Calculated properties

When a Zn atom (bonded to 4 O; 2.47 Å from the defect) at interstitial H (charge +1; as a hydroxyl; nearest metals Zn at 2.3 Å, Zn at 2.4 Å, Zn at 2.5 Å, Zn at 2.6 Å and Zn at 3.1 Å) in amorphous In-Zn oxide (In:Zn = 1:5) is calculated with r²SCAN (remark: such values missed their lab check; a learned potential made the glass; the sign means little, as η is near 1), the ⁶⁷Zn quadrupolar coupling constant C_Q is -12.3 MHz and the asymmetry parameter η of the electric field gradient tensor is 0.91.
We ran r²SCAN on a Zn atom (bonded to 4 O; to 5 O without the defect; 3.40 Å from the defect) at an O vacancy holding one H (charge -1; as H on metal; the missing O was bonded to 1 Ga and 3 Zn; nearest metals Zn at 1.8 Å, Zn at 1.9 Å, Ga at 2.3 Å, Zn at 2.4 Å and Zn at 3.3 Å) in amorphous Ga-Zn oxide (Ga:Zn = 1:2) (remark: such values missed their lab check; a learned potential made the glass; metals trap two of the electrons, and in HSE06 such forms are almost never as stable as charge +1; includes a lasting rearrangement of the glass; the sign means little, as η is near 1) and found that its ⁶⁷Zn quadrupolar coupling constant C_Q is -26.1 MHz and its asymmetry parameter η of the electric field gradient tensor is 0.99.
When a Zn atom (bonded to 4 O; 2.84 Å from the defect) at an O vacancy holding one H (charge +1; as H on metal; the missing O was bonded to 1 Ga and 2 Zn; nearest metals Zn at 1.7 Å, Zn at 1.9 Å, Ga at 2.4 Å, Zn at 2.8 Å and Zn at 2.8 Å) in amorphous Ga-Zn-O with Ga:Zn = 1:5 is calculated with HSE06 on r2SCAN geometries (remark: such values missed their lab check; a learned potential made the glass), the ⁶⁷Zn quadrupolar coupling constant C_Q is 21.2 MHz.
We ran r²SCAN on a Zn atom (bonded to 5 O; 3.41 Å from the defect) at an O vacancy (charge 0; the missing O was bonded to 1 In, 1 Ga and 2 Zn; nearest metals Zn at 1.6 Å, Zn at 1.6 Å, In at 2.0 Å, Ga at 2.3 Å and Zn at 3.3 Å) in amorphous oxide with a metal composition of In:Ga:Zn = 2:1:3 (remark: such values missed their lab check; a learned potential made the glass) and found that its ⁶⁷Zn quadrupolar coupling constant C_Q is -20.5 MHz and its asymmetry parameter η of the electric field gradient tensor is 0.82.
We ran r²SCAN on a Zn atom (bonded to 5 O; to 4 O without the defect; 3.29 Å from the defect) at an O vacancy holding two H (charge 0; as two H on metals; the missing O was bonded to 2 Ga and 2 Zn; nearest metals Ga at 2.2 Å, Ga at 2.4 Å, Zn at 2.5 Å, Zn at 2.6 Å and Ga at 3.6 Å) in amorphous Ga-Zn-O with Ga:Zn = 2:1 (remark: such values missed their lab check; a learned potential made the glass) and found that its ⁶⁷Zn quadrupolar coupling constant C_Q is -19.0 MHz and its asymmetry parameter η of the electric field gradient tensor is 0.13.
We ran r²SCAN on a Zn atom (bonded to 4 O; 3.76 Å from the defect) at an O vacancy holding two H (charge 0; as two H on metals; the missing O was bonded to 1 Ga and 3 Zn; nearest metals Ga at 1.6 Å, Zn at 2.1 Å, Zn at 2.2 Å, Zn at 2.7 Å and Zn at 3.4 Å) in amorphous oxide with a metal composition of In:Ga:Zn = 1:3:6 (remark: such values missed their lab check; a learned potential made the glass) and found that its ⁶⁷Zn quadrupolar coupling constant C_Q is 14.5 MHz and its asymmetry parameter η of the electric field gradient tensor is 0.29.
We ran r2SCAN with semicore states on a Zn atom (bonded to 4 O at 1.92 to 2.05 Å) in amorphous Ga-Zn-O with Ga:Zn = 1:1 (pristine, quenched model 6) (remark: such values missed their lab check; a learned potential made the glass) and found that its ⁶⁷Zn quadrupolar coupling constant C_Q is 14.6 MHz.
When a Zn atom (bonded to 4 O; 2.02 Å from the defect) at an O vacancy (charge +2; the missing O was bonded to 2 In and 2 Zn; nearest metals Zn at 1.8 Å, Zn at 2.0 Å, In at 2.4 Å, In at 2.4 Å and Ga at 3.1 Å) in amorphous oxide with a metal composition of In:Ga:Zn = 5:1:3 is calculated with LAK on r2SCAN geometries (remark: such values missed their lab check; a learned potential made the glass; includes a lasting rearrangement of the glass; the sign means little, as η is near 1), the ⁶⁷Zn quadrupolar coupling constant C_Q is 15.3 MHz.
When a Zn atom (bonded to 4 O; 2.63 Å from the defect) at interstitial H (charge +1; as a hydroxyl; nearest metals Zn at 2.2 Å, Zn at 2.4 Å, In at 2.6 Å, Zn at 2.6 Å and Ga at 2.9 Å) in amorphous oxide with a metal composition of In:Ga:Zn = 1:3:2 is calculated with HSE06 on r2SCAN geometries (remark: such values missed their lab check; a learned potential made the glass), the ⁶⁷Zn quadrupolar coupling constant C_Q is 35.6 MHz.
We ran r2SCAN with semicore states on a Zn atom (bonded to 4 O at 1.85 to 2.14 Å) in a-InGaZnO4 model prepared by cooling at 3 K/ps (pristine, quenched model 6) (remark: such values missed their lab check; a learned potential made the glass) and found that its ⁶⁷Zn quadrupolar coupling constant C_Q is 33.4 MHz.
When a Zn atom (bonded to 5 O; to 4 O without the defect; 3.34 Å from the defect) at interstitial H (charge -1; as H on metal; nearest metals Ga at 1.6 Å, Zn at 2.6 Å, Ga at 2.8 Å, Zn at 2.9 Å and In at 3.0 Å) in amorphous oxide with a metal composition of In:Ga:Zn = 1:2:1 is calculated with LAK on r2SCAN geometries (remark: such values missed their lab check; a learned potential made the glass; usually not the lowest form at this charge; includes a lasting rearrangement of the glass), the ⁶⁷Zn quadrupolar coupling constant C_Q is 20.1 MHz.
When a Zn atom (bonded to 4 O at 1.87 to 2.08 Å) in amorphous In-Zn-O with In:Zn = 1:1 (pristine, quenched model 5) is calculated with LAK on r2SCAN geometries (remark: such values missed their lab check; a learned potential made the glass), the ⁶⁷Zn quadrupolar coupling constant C_Q is -30.8 MHz.
When a Zn atom (bonded to 4 O; 2.54 Å from the defect) at an O vacancy with one H 3.6 Å away (charge -1; as H on metal; the missing O was bonded to 2 In, 1 Ga and 1 Zn; the metals nearest to the vacant site are Zn at 1.8 Å, In at 1.8 Å, Zn at 2.5 Å, In at 2.7 Å and In at 3.5 Å) in amorphous oxide with a metal composition of In:Ga:Zn = 4:1:1 is calculated with LAK on r2SCAN geometries (remark: such values missed their lab check; a learned potential made the glass; it may ionize in a larger cell; metals trap two of the electrons, and in HSE06 such forms are almost never as stable as charge +1), the ⁶⁷Zn quadrupolar coupling constant C_Q is 44.2 MHz.
We ran HSE06 on r2SCAN geometries on a Zn atom (bonded to 4 O; 3.91 Å from the defect) at interstitial H (charge -1; as H on metal; nearest metals Zn at 1.6 Å, In at 2.3 Å, In at 2.6 Å, Zn at 3.7 Å and Ga at 3.7 Å) in amorphous oxide with a metal composition of In:Ga:Zn = 3:1:1 (remark: such values missed their lab check; a learned potential made the glass; usually not the lowest form at this charge; includes a lasting rearrangement of the glass) and found that its ⁶⁷Zn quadrupolar coupling constant C_Q is 30.9 MHz.
When a Zn atom (bonded to 5 O; 3.92 Å from the defect) at interstitial H (charge +1; as a hydroxyl; nearest metals Zn at 2.4 Å, Zn at 2.4 Å, In at 2.6 Å, Ga at 2.7 Å and In at 2.9 Å) in amorphous oxide with a metal composition of In:Ga:Zn = 5:1:6 is calculated with r²SCAN (remark: such values missed their lab check; a learned potential made the glass), the ⁶⁷Zn quadrupolar coupling constant C_Q is -23.8 MHz and the asymmetry parameter η of the electric field gradient tensor is 0.46.
When a Zn atom (bonded to 5 O; to 4 O without the defect; 2.69 Å from the defect) at an O vacancy with one H 2.8 Å away (charge -1; as H on metal; the missing O was bonded to 2 In and 1 Zn; the metals nearest to the vacant site are In at 1.8 Å, Zn at 1.9 Å, In at 2.5 Å, Zn at 2.7 Å and In at 3.6 Å) in amorphous In-Zn-O with In:Zn = 5:1 is calculated with HSE06 on r2SCAN geometries (remark: such values missed their lab check; a learned potential made the glass; it may ionize in a larger cell; metals trap two of the electrons, and in HSE06 such forms are almost never as stable as charge +1), the ⁶⁷Zn quadrupolar coupling constant C_Q is -15.7 MHz.